Relaxed structures from a DFT study of P substituting for Si at the coincidence interface of B20 CoSi(001) with Ta-terminated WC-type TaN(0001)

They can include metastable forms and reference structures, such as a clean host or a free molecule. Learned potentials proposed many of the starting structures, and made any amorphous part.

A periodic cell (Co80N63PSi79Ta84), relaxed in r2SCAN with the first 74 atoms held:
307
Lattice="8.7644 0 0 -4.3822 17.5288 0 -0.3116 -1.0505 22.454" pbc="T T T"
Co 3.882 3.992 0.503
Co -0.502 4.121 0.508
Co 3.947 8.681 0.545
Co -0.561 8.758 0.528
Si 7.466 1.862 0.631
Si 3.067 6.29 0.577
Si -1.336 6.476 0.585
Si 2.982 1.716 0.663
Si 3.086 10.933 0.671
Si -1.466 11.014 0.71
Co -0.606 13.179 0.732
Co -0.593 17.106 0.742
Co 4.016 17.264 0.721
Co 4.055 13.082 0.756
Si 3.081 15.164 0.82
Si 1.692 13.062 0.906
Si -1.637 15.138 0.925
Si 1.684 17.248 0.906
Si 1.688 8.6 0.998
Si 1.69 4.043 1.128
Si 6.053 4.155 1.085
Co 0.833 6.434 1.306
Co 5.19 6.435 1.349
Si 6.054 8.641 1.275
Co 0.816 10.894 1.315
Co 5.2 1.917 1.366
Co 0.803 1.946 1.489
Co 0.853 15.151 1.524
Si -2.711 17.23 1.525
Co 5.17 10.843 1.577
Si -2.705 12.961 1.594
Co -3.662 15.147 1.78
N -0.018 4.941 19.437
N -0.019 -0.039 19.543
N 2.909 -0.026 19.532
N 5.828 0.007 19.532
N 7.292 2.448 19.5
N 1.429 2.474 19.473
N 4.379 2.505 19.486
N 2.913 4.954 19.464
N 5.825 4.983 19.461
N -1.473 7.415 19.494
N 1.437 7.44 19.463
N 4.38 7.473 19.518
N 0.001 9.927 19.483
N 2.921 9.933 19.542
N -2.922 9.959 19.544
N -1.463 12.439 19.6
N 1.44 12.474 19.552
N 4.381 12.469 19.633
N -2.93 14.991 19.624
N 0.008 15.025 19.561
N 2.909 14.967 19.618
Ta -1.467 4.138 20.834
Ta 2.89 1.722 20.862
Ta 2.886 6.648 20.875
Ta -1.422 9.074 20.869
Ta 4.372 -0.806 21.004
Ta 7.263 -0.847 20.96
Ta 0.023 1.628 21.005
Ta 5.803 1.726 21.044
Ta 1.437 4.118 21.017
Ta 4.364 4.226 20.956
Ta 0.008 6.552 20.969
Ta 5.821 6.644 21.05
Ta 1.441 9.048 21.025
Ta 4.381 9.159 21.033
Ta 0.008 11.543 21.02
Ta 2.894 11.606 20.99
Ta -1.439 14.159 20.99
Ta 1.46 -0.855 21.132
Ta 1.414 14.095 21.057
Ta -2.907 11.592 21.153
Ta 4.412 14.145 21.185
Co -1.403 5.439 2.616
Co 2.991 5.401 2.646
Co 7.337 0.996 2.732
Si 3.883 3.241 2.73
Si -0.535 3.279 2.732
Si -0.494 7.732 2.71
Si 3.857 7.71 2.719
Co 2.946 9.845 2.708
Co -1.387 9.895 2.747
Co 3.018 1.013 2.82
Si -0.469 12.107 2.871
Si 3.823 12.085 2.916
Co 2.937 14.165 2.886
Si -0.488 16.393 2.945
Co -1.389 14.211 2.983
Si 3.795 16.44 2.966
Si 0.847 5.488 3.458
Si 5.239 5.485 3.473
Si 0.84 9.904 3.532
Si 0.827 1.081 3.636
Si 5.24 1.057 3.58
Co 1.735 3.224 3.598
Co 6.109 3.218 3.576
Co 1.723 7.653 3.582
Co 6.119 7.654 3.577
Si 5.229 9.885 3.628
Si 0.846 14.229 3.711
Co -2.655 12.013 3.792
Co 1.706 12.007 3.788
Si -3.559 14.237 3.826
Co -2.66 16.372 3.829
Co 1.71 16.356 3.804
Co -0.477 4.175 4.834
Co 3.93 4.167 4.836
Si -1.337 6.321 4.876
Si 3.039 6.314 4.861
Co -0.476 8.571 4.883
Co 3.909 8.556 4.891
Co 3.92 -0.216 5.04
Co 8.28 -0.214 5.041
Si 3.033 1.921 4.974
Si 7.409 1.923 4.966
Si 3.029 10.682 5.043
Si -1.329 10.696 5.053
Co -0.473 12.922 5.09
Co 3.89 12.911 5.088
Si -1.351 15.069 5.165
Si 3.019 15.061 5.15
Si 1.65 4.133 5.684
Si 6.066 4.116 5.7
Co 0.779 6.373 5.735
Co 5.19 6.376 5.732
Si 1.66 8.513 5.743
Co 0.777 1.982 5.825
Co 5.199 1.968 5.82
Si 6.069 8.508 5.771
Si 1.638 -0.26 5.905
Si 6.046 -0.274 5.897
Co 0.785 10.738 5.924
Co 5.166 10.741 5.929
Si 1.662 12.869 5.946
Si -2.718 12.87 5.96
Co -3.612 15.122 6.03
Co 0.79 15.113 5.996
Si 3.868 3.3 7.04
Co -1.388 5.436 7.003
Co 2.977 5.442 6.971
Co 2.965 1.078 7.132
Co 7.369 1.074 7.134
Si 3.872 7.673 7.097
Si -0.531 3.309 7.161
Si -0.532 7.657 7.177
Co -1.396 9.791 7.174
Co 2.964 9.797 7.157
Si -0.525 12.037 7.34
Co -1.42 14.196 7.305
Co 2.963 14.192 7.294
Si -0.531 16.455 7.29
Si 3.85 12.04 7.356
Si 3.852 16.474 7.371
Si 5.276 5.506 7.83
Co 1.705 3.292 7.894
Si 0.798 5.472 7.868
Co 1.68 7.612 7.937
Si 0.785 1.175 8.03
Si 5.246 1.153 7.991
Co 6.147 3.24 7.987
Co 6.138 7.581 8.031
Si 0.815 9.816 8.032
Si 5.261 9.848 8.028
Si 0.828 14.279 8.126
Co -2.65 11.987 8.211
Co 1.701 11.975 8.207
Si -3.578 14.265 8.167
Co 1.74 16.422 8.178
Co -2.682 16.457 8.157
Co 3.973 4.22 9.06
Si 3.028 6.303 9.207
Co 3.932 8.518 9.233
Co 3.898 -0.091 9.338
Si 3.021 2.043 9.314
Co -0.521 4.236 9.345
Co -0.482 8.507 9.432
Co -0.438 12.963 9.52
Co 8.259 -0.053 9.561
Si 3.045 10.574 9.601
Co 3.811 12.965 9.554
Si -1.361 15.198 9.621
Si -1.349 10.69 9.755
Si 3.009 15.171 9.822
Si 7.384 2.125 9.925
Si 1.956 4.254 9.934
Si -1.369 6.335 9.856
Si 6.001 4.287 10.025
Co 5.048 2.175 10.126
Co 0.916 2.26 10.15
Co 0.93 6.244 10.072
Co 5.023 6.349 10.076
Si 1.807 8.337 10.087
Si 5.988 -0.04 10.207
Si 1.742 0.063 10.174
Si 5.999 8.416 10.158
Co 0.868 10.541 10.281
Co 5.194 10.651 10.293
P 1.608 12.72 10.297
Si -2.74 12.985 10.252
Co 0.755 15.23 10.305
Co -3.527 15.267 10.33
Ta 4.344 4.152 12.109
Ta 2.894 6.627 12.129
Ta 2.905 1.592 12.157
Ta 7.321 4.053 12.239
Ta 4.325 9.141 12.234
Ta -1.454 9.24 12.238
Ta 2.929 11.632 12.236
Ta -1.458 14.167 12.246
Ta -0.018 1.52 12.274
Ta 5.849 1.588 12.33
Ta 1.399 4.139 12.301
Ta 5.873 6.647 12.291
Ta -0.043 6.664 12.273
Ta -0.015 11.743 12.317
Ta 4.363 14.079 12.335
Ta 2.93 16.566 12.279
Ta -0.007 16.675 12.28
Ta 1.452 9.229 12.392
Ta -2.941 11.658 12.445
Ta 1.487 14.16 12.386
Ta -2.963 16.594 12.439
N 1.445 2.42 13.699
N 4.363 2.453 13.674
N 5.828 4.946 13.672
N -0.036 4.992 13.732
N 2.907 4.972 13.66
N -1.475 7.515 13.736
N 1.445 7.476 13.718
N 4.374 7.473 13.705
N -0.012 -0.093 13.823
N 2.908 -0.056 13.766
N 5.83 -0.084 13.77
N 7.306 2.444 13.753
N -0.025 10.02 13.777
N 2.926 9.985 13.772
N 5.825 9.963 13.768
N -1.469 12.501 13.817
N 1.449 12.467 13.8
N 4.38 12.458 13.847
N -2.929 14.931 13.812
N -0.008 14.987 13.774
N 2.929 14.952 13.829
Ta 2.91 1.621 15.143
Ta 1.445 4.125 15.14
Ta 4.367 4.125 15.106
Ta 7.288 4.125 15.144
Ta 2.91 6.634 15.122
Ta -0.012 1.613 15.184
Ta 5.828 1.616 15.179
Ta -0.015 6.644 15.157
Ta 5.827 6.634 15.152
Ta -1.474 9.144 15.182
Ta 1.45 9.14 15.202
Ta 4.372 9.134 15.185
Ta 2.914 11.642 15.225
Ta -0.01 11.65 15.229
Ta -1.465 14.145 15.233
Ta 1.453 14.14 15.248
Ta -2.928 16.635 15.248
Ta -0.01 16.645 15.205
Ta 2.911 16.637 15.223
Ta -2.929 11.641 15.262
Ta 4.375 14.134 15.263
N 2.911 -0.047 16.65
N 1.448 2.458 16.603
N 4.368 2.464 16.594
N 7.29 2.451 16.613
N -0.01 4.959 16.589
N 2.909 4.96 16.573
N 5.823 4.962 16.582
N -1.477 7.462 16.609
N 1.451 7.462 16.604
N 4.37 7.465 16.605
N -0.009 9.971 16.645
N -0.011 -0.054 16.668
N 5.831 -0.047 16.653
N 2.917 9.97 16.653
N 5.829 9.967 16.659
N -1.47 12.478 16.696
N 1.455 12.473 16.683
N 4.374 12.473 16.71
N -2.93 14.97 16.708
N -0.01 14.98 16.682
N 2.917 14.972 16.7
Ta 2.909 1.631 18.045
Ta -1.479 4.127 18.022
Ta 1.448 4.129 18.042
Ta 4.369 4.136 18.031
Ta -0.013 6.622 18.044
Ta 2.911 6.627 18.03
Ta -0.015 1.622 18.076
Ta 5.828 1.633 18.078
Ta 5.827 6.631 18.061
Ta -1.473 9.124 18.065
Ta 1.455 9.128 18.085
Ta 4.375 9.133 18.098
Ta -0.007 11.635 18.118
Ta 2.917 11.635 18.128
Ta -1.466 14.145 18.147
Ta 1.453 14.146 18.143
Ta -2.933 16.65 18.145
Ta 2.909 16.65 18.117
Ta -0.01 16.662 18.108
Ta -2.93 11.638 18.163
Ta 4.375 14.141 18.186

A periodic cell (Co80N63PSi79Ta84), relaxed in r2SCAN with the first 74 atoms held:
307
Lattice="8.7644 0 0 -4.3822 17.5288 0 -0.3116 -1.0505 22.454" pbc="T T T"
Co 3.882 3.992 0.503
Co -0.502 4.121 0.508
Co 3.947 8.681 0.545
Co -0.561 8.758 0.528
Si 7.466 1.862 0.631
Si 3.067 6.29 0.577
Si -1.336 6.476 0.585
Si 2.982 1.716 0.663
Si 3.086 10.933 0.671
Si -1.466 11.014 0.71
Co -0.606 13.179 0.732
Co -0.593 17.106 0.742
Co 4.016 17.264 0.721
Co 4.055 13.082 0.756
Si 3.081 15.164 0.82
Si 1.692 13.062 0.906
Si -1.637 15.138 0.925
Si 1.684 17.248 0.906
Si 1.688 8.6 0.998
Si 1.69 4.043 1.128
Si 6.053 4.155 1.085
Co 0.833 6.434 1.306
Co 5.19 6.435 1.349
Si 6.054 8.641 1.275
Co 0.816 10.894 1.315
Co 5.2 1.917 1.366
Co 0.803 1.946 1.489
Co 0.853 15.151 1.524
Si -2.711 17.23 1.525
Co 5.17 10.843 1.577
Si -2.705 12.961 1.594
Co -3.662 15.147 1.78
N -0.018 4.941 19.437
N -0.019 -0.039 19.543
N 2.909 -0.026 19.532
N 5.828 0.007 19.532
N 7.292 2.448 19.5
N 1.429 2.474 19.473
N 4.379 2.505 19.486
N 2.913 4.954 19.464
N 5.825 4.983 19.461
N -1.473 7.415 19.494
N 1.437 7.44 19.463
N 4.38 7.473 19.518
N 0.001 9.927 19.483
N 2.921 9.933 19.542
N -2.922 9.959 19.544
N -1.463 12.439 19.6
N 1.44 12.474 19.552
N 4.381 12.469 19.633
N -2.93 14.991 19.624
N 0.008 15.025 19.561
N 2.909 14.967 19.618
Ta -1.467 4.138 20.834
Ta 2.89 1.722 20.862
Ta 2.886 6.648 20.875
Ta -1.422 9.074 20.869
Ta 4.372 -0.806 21.004
Ta 7.263 -0.847 20.96
Ta 0.023 1.628 21.005
Ta 5.803 1.726 21.044
Ta 1.437 4.118 21.017
Ta 4.364 4.226 20.956
Ta 0.008 6.552 20.969
Ta 5.821 6.644 21.05
Ta 1.441 9.048 21.025
Ta 4.381 9.159 21.033
Ta 0.008 11.543 21.02
Ta 2.894 11.606 20.99
Ta -1.439 14.159 20.99
Ta 1.46 -0.855 21.132
Ta 1.414 14.095 21.057
Ta -2.907 11.592 21.153
Ta 4.412 14.145 21.185
Co -1.402 5.437 2.615
Co 2.991 5.399 2.646
Co 7.337 0.995 2.732
Si 3.883 3.24 2.73
Si -0.534 3.277 2.732
Si -0.494 7.731 2.709
Si 3.856 7.708 2.718
Co 2.946 9.844 2.706
Co -1.387 9.894 2.746
Co 3.019 1.01 2.821
Si -0.467 12.107 2.869
Si 3.824 12.085 2.914
Co 2.938 14.165 2.887
Si -0.487 16.392 2.946
Co -1.388 14.212 2.983
Si 3.795 16.439 2.968
Si 0.847 5.486 3.458
Si 5.238 5.482 3.473
Si 0.84 9.902 3.531
Si 0.826 1.079 3.637
Si 5.241 1.055 3.579
Co 1.735 3.221 3.599
Co 6.11 3.217 3.574
Co 1.723 7.649 3.58
Co 6.119 7.65 3.575
Si 5.229 9.883 3.626
Si 0.847 14.229 3.713
Co -2.652 12.013 3.788
Co 1.708 12.007 3.785
Si -3.557 14.238 3.826
Co -2.659 16.372 3.831
Co 1.71 16.353 3.808
Co -0.475 4.172 4.834
Co 3.93 4.164 4.836
Si -1.337 6.318 4.875
Si 3.039 6.311 4.862
Co -0.477 8.566 4.88
Co 3.91 8.551 4.888
Co 3.924 -0.219 5.045
Co 8.28 -0.218 5.045
Si 3.031 1.917 4.975
Si 7.411 1.921 4.964
Si -1.33 10.692 5.048
Si 3.029 10.678 5.037
Co -0.469 12.922 5.086
Co 3.893 12.911 5.085
Si -1.343 15.071 5.166
Si 3.021 15.059 5.155
Si 1.65 4.128 5.687
Si 6.067 4.115 5.698
Co 0.779 6.368 5.735
Co 5.19 6.372 5.733
Si 1.658 8.506 5.74
Co 0.776 1.977 5.829
Co 5.2 1.97 5.812
Si 6.067 8.502 5.768
Si 1.639 -0.26 5.908
Co 0.782 10.728 5.912
Co 5.17 10.736 5.92
Si 1.665 12.864 5.943
Si 1.668 17.25 5.902
Si -2.714 12.869 5.954
Co -3.609 15.126 6.033
Co 0.798 15.114 6.014
Si 3.87 3.299 7.039
Co -1.387 5.43 7.002
Co 2.979 5.438 6.973
Co 2.971 1.072 7.135
Co 7.367 1.07 7.136
Si 3.873 7.67 7.101
Co 2.963 9.788 7.145
Si -0.526 3.307 7.163
Si -0.534 7.652 7.174
Co -1.399 9.784 7.168
Si -0.526 12.031 7.331
Si 3.853 12.028 7.336
Co -1.417 14.196 7.299
Co 2.969 14.194 7.301
Si -0.524 16.45 7.301
Si 3.848 16.471 7.387
Si 5.278 5.501 7.834
Co 1.708 3.283 7.896
Si 0.802 5.469 7.868
Co 1.681 7.607 7.935
Si 0.778 1.162 8.038
Si 5.235 1.16 7.962
Co 6.155 3.235 7.99
Co 6.134 7.578 8.028
Si 0.815 9.811 8.029
Si 5.255 9.845 8.024
Si 0.843 14.252 8.145
Co 1.706 11.949 8.157
Co -2.651 11.976 8.197
Si -3.564 14.271 8.16
Co 1.742 16.436 8.231
Co -2.677 16.466 8.163
Co 3.979 4.209 9.065
Si 3.03 6.301 9.208
Co 3.922 8.53 9.238
Si 3.025 2.036 9.314
Co -0.514 4.243 9.349
Co 3.936 -0.102 9.367
Co -0.495 8.499 9.417
Co 3.874 12.935 9.515
Co -0.49 12.967 9.493
Co 8.191 -0.048 9.595
Si 3.026 10.606 9.63
Si -1.367 15.185 9.614
Si -1.347 10.698 9.751
Si 3.009 15.066 9.826
Si 7.394 2.153 9.911
Si 1.96 4.248 9.937
Si -1.371 6.334 9.867
Si 6 4.278 10.031
Co 5.064 2.131 10.112
Co 0.919 2.247 10.145
Co 0.933 6.244 10.073
Co 5.024 6.348 10.075
Si 1.798 8.34 10.08
P 5.957 -0.059 10.245
Si 1.734 0.054 10.174
Si 5.995 8.419 10.154
Co 0.842 10.513 10.291
Co 5.2 10.652 10.291
Si 1.634 12.786 10.251
Si -2.728 12.978 10.252
Co 0.761 15.217 10.309
Co -3.533 15.273 10.331
Ta 4.343 4.146 12.106
Ta 2.898 6.628 12.13
Ta 2.896 1.589 12.156
Ta 7.32 4.057 12.243
Ta 4.33 9.14 12.233
Ta -1.446 9.246 12.23
Ta -1.459 14.17 12.249
Ta -0.023 1.524 12.275
Ta 5.847 1.592 12.321
Ta 1.399 4.137 12.301
Ta 5.875 6.649 12.291
Ta -0.039 6.664 12.273
Ta 2.928 11.636 12.255
Ta 0 11.751 12.311
Ta 4.354 14.078 12.333
Ta 2.919 16.571 12.258
Ta -0.026 16.679 12.282
Ta 1.46 9.227 12.392
Ta -2.94 11.661 12.444
Ta 1.478 14.174 12.415
Ta -2.975 16.592 12.441
N 1.443 2.42 13.699
N 4.363 2.453 13.671
N 5.828 4.947 13.672
N -0.036 4.994 13.732
N 2.907 4.972 13.659
N -1.472 7.516 13.734
N 1.447 7.476 13.719
N 4.375 7.473 13.705
N -0.02 -0.092 13.818
N 2.901 -0.057 13.765
N 5.824 -0.082 13.762
N 7.301 2.444 13.752
N -0.021 10.021 13.774
N 2.928 9.985 13.778
N 5.829 9.964 13.766
N -1.467 12.504 13.816
N 1.45 12.471 13.808
N -2.934 14.933 13.812
N -0.018 14.992 13.783
N 2.93 14.958 13.832
N 4.381 12.46 13.85
Ta 2.908 1.622 15.143
Ta 1.445 4.125 15.14
Ta 4.366 4.126 15.105
Ta 7.287 4.126 15.145
Ta 2.911 6.635 15.122
Ta -0.014 1.614 15.183
Ta 5.826 1.617 15.177
Ta -0.014 6.644 15.157
Ta 5.828 6.635 15.151
Ta -1.472 9.145 15.18
Ta 1.451 9.141 15.203
Ta 4.374 9.135 15.185
Ta 2.915 11.643 15.23
Ta -0.01 11.652 15.229
Ta -1.468 14.146 15.236
Ta -2.933 16.636 15.248
Ta -0.014 16.648 15.206
Ta 2.908 16.64 15.22
Ta -2.928 11.642 15.262
Ta 1.452 14.143 15.255
Ta 4.374 14.136 15.265
N 2.909 -0.046 16.65
N 1.447 2.459 16.602
N 4.367 2.464 16.593
N 7.288 2.452 16.613
N -0.01 4.96 16.589
N 2.909 4.961 16.573
N 5.823 4.963 16.582
N -1.477 7.463 16.608
N 1.452 7.463 16.604
N 4.371 7.465 16.605
N -0.008 9.971 16.644
N -0.014 -0.053 16.667
N 5.829 -0.045 16.651
N 2.918 9.97 16.654
N 5.83 9.967 16.659
N -1.47 12.478 16.696
N 1.455 12.474 16.686
N 4.374 12.474 16.711
N -2.932 14.972 16.709
N -0.012 14.982 16.685
N 2.916 14.974 16.701
Ta 2.908 1.631 18.045
Ta -1.479 4.127 18.022
Ta 1.448 4.13 18.042
Ta 4.368 4.137 18.03
Ta -0.013 6.622 18.044
Ta 2.911 6.627 18.03
Ta -0.016 1.622 18.076
Ta 5.827 1.633 18.078
Ta 5.827 6.631 18.06
Ta -1.472 9.125 18.065
Ta 1.456 9.128 18.085
Ta 4.376 9.133 18.098
Ta -0.007 11.635 18.119
Ta 2.917 11.635 18.13
Ta -1.467 14.145 18.148
Ta 1.452 14.146 18.145
Ta -2.934 16.651 18.145
Ta -0.011 16.663 18.109
Ta 2.909 16.651 18.116
Ta -2.93 11.638 18.163
Ta 4.375 14.142 18.187

A periodic cell (Co80N63PSi79Ta84), relaxed in r2SCAN with the first 74 atoms held:
307
Lattice="8.7644 0 0 -4.3822 17.5288 0 -0.3116 -1.0505 22.454" pbc="T T T"
Co 3.882 3.992 0.503
Co -0.502 4.121 0.508
Co 3.947 8.681 0.545
Co -0.561 8.758 0.528
Si 7.466 1.862 0.631
Si 3.067 6.29 0.577
Si -1.336 6.476 0.585
Si 2.982 1.716 0.663
Si 3.086 10.933 0.671
Si -1.466 11.014 0.71
Co -0.606 13.179 0.732
Co -0.593 17.106 0.742
Co 4.016 17.264 0.721
Co 4.055 13.082 0.756
Si 3.081 15.164 0.82
Si 1.692 13.062 0.906
Si -1.637 15.138 0.925
Si 1.684 17.248 0.906
Si 1.688 8.6 0.998
Si 1.69 4.043 1.128
Si 6.053 4.155 1.085
Co 0.833 6.434 1.306
Co 5.19 6.435 1.349
Si 6.054 8.641 1.275
Co 0.816 10.894 1.315
Co 5.2 1.917 1.366
Co 0.803 1.946 1.489
Co 0.853 15.151 1.524
Si -2.711 17.23 1.525
Co 5.17 10.843 1.577
Si -2.705 12.961 1.594
Co -3.662 15.147 1.78
N -0.018 4.941 19.437
N -0.019 -0.039 19.543
N 2.909 -0.026 19.532
N 5.828 0.007 19.532
N 7.292 2.448 19.5
N 1.429 2.474 19.473
N 4.379 2.505 19.486
N 2.913 4.954 19.464
N 5.825 4.983 19.461
N -1.473 7.415 19.494
N 1.437 7.44 19.463
N 4.38 7.473 19.518
N 0.001 9.927 19.483
N 2.921 9.933 19.542
N -2.922 9.959 19.544
N -1.463 12.439 19.6
N 1.44 12.474 19.552
N 4.381 12.469 19.633
N -2.93 14.991 19.624
N 0.008 15.025 19.561
N 2.909 14.967 19.618
Ta -1.467 4.138 20.834
Ta 2.89 1.722 20.862
Ta 2.886 6.648 20.875
Ta -1.422 9.074 20.869
Ta 4.372 -0.806 21.004
Ta 7.263 -0.847 20.96
Ta 0.023 1.628 21.005
Ta 5.803 1.726 21.044
Ta 1.437 4.118 21.017
Ta 4.364 4.226 20.956
Ta 0.008 6.552 20.969
Ta 5.821 6.644 21.05
Ta 1.441 9.048 21.025
Ta 4.381 9.159 21.033
Ta 0.008 11.543 21.02
Ta 2.894 11.606 20.99
Ta -1.439 14.159 20.99
Ta 1.46 -0.855 21.132
Ta 1.414 14.095 21.057
Ta -2.907 11.592 21.153
Ta 4.412 14.145 21.185
Co -1.405 5.435 2.616
Co 2.989 5.397 2.646
Co 7.334 0.991 2.731
Si 3.881 3.238 2.73
Si -0.538 3.275 2.731
Si -0.496 7.727 2.71
Si 3.854 7.704 2.719
Co 2.944 9.84 2.706
Co -1.389 9.89 2.746
Co 3.018 1.009 2.82
Si -0.47 12.102 2.869
Si 3.822 12.081 2.914
Co 2.936 14.162 2.885
Si -0.489 16.389 2.945
Co -1.39 14.208 2.982
Si 3.792 16.436 2.967
Si 0.844 5.482 3.458
Si 5.236 5.478 3.474
Si 0.837 9.895 3.531
Si 5.237 1.05 3.581
Si 0.823 1.075 3.633
Co 1.734 3.218 3.597
Co 6.106 3.211 3.576
Co 1.721 7.644 3.582
Co 6.116 7.646 3.576
Si 5.226 9.877 3.626
Si 0.845 14.222 3.711
Co -2.655 12.006 3.788
Co 1.706 11.999 3.784
Si -3.56 14.233 3.825
Co 1.707 16.348 3.807
Co -2.661 16.366 3.829
Co -0.482 4.167 4.833
Co 3.927 4.158 4.837
Si -1.342 6.312 4.877
Si 3.035 6.305 4.865
Co 3.908 8.544 4.891
Co -0.48 8.559 4.882
Co 3.919 -0.227 5.042
Co 8.277 -0.225 5.045
Si 3.031 1.912 4.972
Si 7.401 1.912 4.964
Si -1.334 10.683 5.049
Si 3.026 10.67 5.039
Co -0.474 12.912 5.084
Co 3.892 12.903 5.083
Si -1.348 15.062 5.163
Si 3.018 15.052 5.152
Si 1.646 4.124 5.683
Si 6.062 4.103 5.702
Co 0.775 6.36 5.738
Co 5.185 6.364 5.737
Si 1.655 8.496 5.743
Co 0.77 1.975 5.814
Co 5.194 1.953 5.825
Si 6.063 8.493 5.77
Si 1.636 -0.266 5.904
Co 0.78 10.716 5.913
Co 5.165 10.726 5.922
Si 1.661 12.852 5.94
Si 1.659 17.236 5.904
Si -2.718 12.859 5.952
Co -3.607 15.121 6.033
Co 0.787 15.099 6.008
Si 3.868 3.291 7.038
Co -1.392 5.421 7.002
Co 2.972 5.428 6.974
Co 2.968 1.062 7.127
Co 7.361 1.059 7.13
Si 3.868 7.659 7.109
Co 2.959 9.776 7.147
Si -0.538 3.297 7.157
Si -0.538 7.64 7.177
Co -1.404 9.773 7.171
Si -0.53 12.015 7.325
Si 3.849 12.018 7.34
Co -1.421 14.183 7.298
Co 2.966 14.18 7.287
Si -0.534 16.439 7.301
Si 3.845 16.458 7.381
Si 5.274 5.491 7.835
Co 1.698 3.271 7.889
Si 0.792 5.453 7.87
Co 1.676 7.592 7.941
Si 5.235 1.125 7.997
Si 0.768 1.167 8
Co 6.145 3.217 7.989
Co 6.129 7.566 8.033
Si 0.813 9.799 8.032
Si 5.247 9.831 8.027
Si 0.844 14.237 8.141
Co 1.706 11.936 8.158
Co -2.659 11.963 8.191
Si -3.573 14.255 8.154
Co 1.733 16.405 8.196
Co -2.689 16.478 8.191
Co 3.973 4.205 9.062
Si 3.023 6.287 9.223
Si 3.03 2.035 9.284
Co 3.913 8.518 9.251
Co 3.854 -0.122 9.374
Co -0.519 4.205 9.355
Co -0.5 8.485 9.415
Co -0.489 12.934 9.481
Co 3.859 12.934 9.517
Co 8.298 -0.075 9.591
Si 3.021 10.596 9.643
Si -1.356 15.123 9.579
Si -1.351 10.682 9.74
Si 1.95 4.219 9.932
Si -1.373 6.312 9.87
Si 3 15.106 9.859
Si 7.388 2.11 9.951
Si 5.998 4.258 10.029
Co 5.039 2.141 10.119
Co 0.942 2.185 10.135
Co 0.922 6.214 10.069
Co 5.026 6.332 10.078
Si 1.777 8.317 10.092
Si 5.983 -0.06 10.208
P 1.736 0.041 10.19
Si 5.992 8.408 10.157
Si 1.632 12.792 10.25
Si -2.732 12.966 10.247
Co 0.835 10.507 10.294
Co 5.2 10.645 10.294
Co -3.518 15.224 10.303
Co 0.746 15.196 10.31
Ta 2.901 1.594 12.143
Ta 4.339 4.15 12.107
Ta 2.899 6.639 12.132
Ta 7.319 4.066 12.245
Ta 4.335 9.147 12.239
Ta -1.443 9.249 12.228
Ta -1.453 14.181 12.242
Ta -0.028 1.538 12.291
Ta 5.847 1.596 12.328
Ta 1.401 4.139 12.299
Ta -0.034 6.675 12.271
Ta 5.874 6.658 12.293
Ta 2.931 11.642 12.255
Ta 0.003 11.755 12.309
Ta 4.365 14.089 12.328
Ta 2.93 16.577 12.29
Ta 0.009 16.679 12.289
Ta 1.464 9.236 12.394
Ta -2.936 11.666 12.445
Ta 1.486 14.177 12.418
Ta -2.968 16.624 12.404
N 1.444 2.427 13.701
N 4.36 2.458 13.668
N -0.035 5 13.729
N 2.907 4.977 13.66
N 5.828 4.953 13.671
N -1.47 7.52 13.733
N 1.449 7.482 13.721
N 4.377 7.478 13.709
N -0.014 -0.082 13.821
N 5.833 -0.077 13.776
N 2.908 -0.048 13.757
N 7.304 2.452 13.756
N -0.019 10.025 13.774
N 2.932 9.991 13.781
N 5.831 9.969 13.767
N -1.463 12.509 13.815
N 1.453 12.475 13.809
N 4.385 12.465 13.848
N -2.929 14.945 13.798
N -0.012 14.994 13.784
N 2.934 14.963 13.839
Ta 2.908 1.626 15.14
Ta 1.445 4.13 15.14
Ta 4.366 4.13 15.105
Ta 7.288 4.131 15.146
Ta 2.912 6.639 15.123
Ta -0.012 1.619 15.187
Ta 5.828 1.621 15.18
Ta -0.013 6.649 15.157
Ta 5.83 6.639 15.153
Ta -1.47 9.149 15.18
Ta 1.453 9.146 15.204
Ta 4.376 9.139 15.187
Ta 2.918 11.648 15.23
Ta -0.008 11.656 15.228
Ta -1.466 14.152 15.23
Ta -2.929 16.641 15.239
Ta 2.913 16.644 15.227
Ta -0.012 16.652 15.207
Ta -2.925 11.647 15.261
Ta 1.455 14.146 15.257
Ta 4.378 14.141 15.262
N 2.91 -0.043 16.647
N 1.449 2.462 16.603
N 4.367 2.467 16.593
N 7.289 2.455 16.614
N -0.01 4.963 16.589
N 2.91 4.964 16.573
N 5.823 4.966 16.582
N -1.476 7.465 16.608
N 1.453 7.465 16.604
N 4.372 7.468 16.606
N -0.007 9.974 16.645
N -0.009 -0.051 16.668
N 5.831 -0.042 16.654
N 2.92 9.973 16.655
N 5.831 9.97 16.659
N -1.469 12.482 16.695
N 1.457 12.476 16.687
N 4.376 12.478 16.71
N -2.929 14.976 16.706
N -0.011 14.984 16.685
N 2.919 14.976 16.703
Ta 2.909 1.633 18.044
Ta -1.479 4.129 18.022
Ta 1.448 4.131 18.042
Ta 4.369 4.138 18.03
Ta -0.012 6.624 18.044
Ta 2.912 6.628 18.03
Ta -0.015 1.624 18.077
Ta 5.828 1.635 18.079
Ta 5.827 6.633 18.061
Ta -1.472 9.126 18.065
Ta 1.456 9.13 18.085
Ta 4.377 9.135 18.099
Ta -0.006 11.636 18.118
Ta 2.918 11.637 18.13
Ta -1.466 14.147 18.146
Ta 1.453 14.148 18.145
Ta -2.933 16.652 18.143
Ta -0.01 16.665 18.109
Ta 2.91 16.652 18.118
Ta -2.928 11.64 18.162
Ta 4.376 14.143 18.186
